B21W79 metallic glass | DFT (r2SCAN) (remark: a learned potential made the glass) | gravimetric density 17.27 g cm⁻³ | CN_avg 12.3 | average bond length 2.742 Å | formation energy per atom 0.189 eV/atom
a-Al0.91Mg0.09O1.455 | r²SCAN+rVV10 (remark: a learned potential made the glass) | gravimetric density 3.172 g cm⁻³ | modulus of elasticity 155 GPa | average coordination number of the cations 4.59 | average bond length 1.829 Å | formation energy per atom -3.20 eV/atom
a-Al0.54Ba0.25Si0.16Zr0.05O1.48 | r²SCAN+rVV10 (remark: a learned potential made the glass) | gravimetric density 3.738 g cm⁻³ | modulus of elasticity 71.1 GPa | average coordination number of the cations 5.02 | average bond length 2.156 Å | formation energy per atom -3.25 eV/atom
amorphous La83Si12Al5 oxide | DFT (r2SCAN) (remark: a learned potential made the glass) | static k value 22.6
amorphous Zr46Ti20N19Mg15 | DFT (r2SCAN) (remark: a learned potential made the glass) | gravimetric density 5.229 g cm⁻³ | CN_avg 11.2 | average bond length 2.953 Å | formation energy per atom -0.530 eV/atom
a-As26Ge41Se20Te13 | DFT (r2SCAN) (remark: a learned potential made the glass) | static k value 19.5
a-C0.55Si0.25H0.2 (ρ = 2.339 g/cm³) | r²SCAN with HSE06's shift (remark: a learned potential made the glass; this method failed a lab check: refractive index) | RI at 633 nm 2.582
a-Al0.54Hf0.26Si0.12Y0.08O1.69 | DFT (r2SCAN) (remark: a learned potential made the glass) | static k value 11.4
a-Ge23S26Sb22Se29 | r²SCAN with HSE06's shift (remark: a learned potential made the glass; this method failed a lab check: Tauc gap, between like materials) | calculated Tauc-plot optical bandgap 1.28 eV
a-Si0.71P0.17Al0.12O2.025 | r²SCAN with HSE06's shift (remark: a learned potential made the glass) | calculated Tauc-plot optical bandgap 7.51 eV | RI at 633 nm 1.485
a-La0.57Ti0.28Al0.15O1.64 | DFT (r2SCAN) (remark: a learned potential made the glass) | static k value 22.4
amorphous Si88N12 at 2.424 g/cm³ | r²SCAN with HSE06's shift (remark: a learned potential made the glass; this method failed a lab check: refractive index) | RI at 633 nm 4.185